Calculated properties

We ran r2SCAN on non-crystalline Ni83B17 (remark: a learned potential made the glass) and found that its density (d) is 8.555 g/cm^3, its mean coordination is 12.0, its average bond distance is 2.390 Å and its E_form is -0.0181 eV per atom.